1. hexagonal GaN, P-N pair (P_N–N_i), charge 0, spin 1/2, about Cs symmetry, nucleus: Ga with 4 N at 1.90 to 1.94 Å and 1 P at 2.67 Å, 2.67 Å from the atom with the most spin, mean of 2 alike: PBEsol on HSE06 geometries (remark: the isotropic part lacks core polarization) ⁶⁹Ga isotropic hyperfine coupling 57.7 MHz, dipolar hyperfine coupling T(⁶⁹Ga) (A∥ = A_iso + 2T) 7.83 MHz